MACE-MPA-0 (machine-learned potential) run on WVSe2Te2 [P3m1] (remark: doubtful: it includes the strain energy of another functional's geometry) finished: enthalpy of formation = -0.40 eV atom⁻¹
DFT-PBEsol run on TaVP2 [C2] (remark: doubtful: it includes the strain energy of another functional's geometry) finished: enthalpy of formation = -0.95 eV atom⁻¹
PBE+U run on LiSrV2F11 [I4/m] finished: enthalpy of formation = -3.20 eV atom⁻¹
DFT-PBE run on Sn2PbSi [R3m] finished: enthalpy of formation = 0.24 eV atom⁻¹
PET-OMat-S (machine-learned potential) run on VTi2ZrN4 [P2/m] finished: enthalpy of formation = -1.55 eV atom⁻¹
DFT-r2SCAN run on Sr2IrSnO6 [P4/mmm] (remark: doubtful: it includes the strain energy of another functional's geometry) finished: enthalpy of formation = -2.12 eV atom⁻¹
DFT (LDA) run on YTi2CoH6 [Amm2] finished: enthalpy of formation = -0.48 eV atom⁻¹
DFT-PBE run on MgNiGe [Pnma] finished: enthalpy of formation = -0.37 eV atom⁻¹
DFT (LDA) run on Rb2InGaSe4 [I-42m] finished: enthalpy of formation = -0.93 eV atom⁻¹
DFT-PBEsol run on SnMoTe4 [P2/m] finished: enthalpy of formation = -0.09 eV atom⁻¹
DFT-r2SCAN run on Sn4CSi3 [Pmm2] finished: enthalpy of formation = 0.43 eV atom⁻¹
DFT-PBEsol run on La2CuTiSe6 [Fm-3m] finished: enthalpy of formation = -1.09 eV atom⁻¹
WC run on SrPbZr2O6 [Pmm2] (remark: doubtful: it includes the strain energy of another functional's geometry) finished: enthalpy of formation = -2.94 eV atom⁻¹
DFT-PBEsol run on Ca6As2Cl3Br3 [P-4m2] finished: enthalpy of formation = -1.97 eV atom⁻¹
PBE+D3(BJ) run on NbWS2Se2 [Cm] finished: enthalpy of formation = -0.89 eV atom⁻¹
DFT (LDA) run on MoPt5 [Cm] finished: enthalpy of formation = -0.16 eV atom⁻¹